r²SCAN+SOC gives a neutral Mg-on-Ca antisite in CaMg2La (Fm-3m) (32-atom cell, from the pure elements) (remark: doubtful: it includes the strain energy of another functional's geometry) an energy of formation of 0.2 eV.
BEEF-vdW gives a neutral Au vacancy in CrAuSe4 (P2/m) (24-atom cell) a theoretical energy separation between the highest filled and lowest empty states of 0.000 eV.
rigid-ion Morse (force field) gives the (010) surface of Mg2GeO4 (Pbam) (13.5 Å film) a γ_surf of 1.6 J m-2.
r²SCAN+rVV10 predicts that CdMn2Br6 (P-31m) has a net magnetization of 1.1 μB per atom.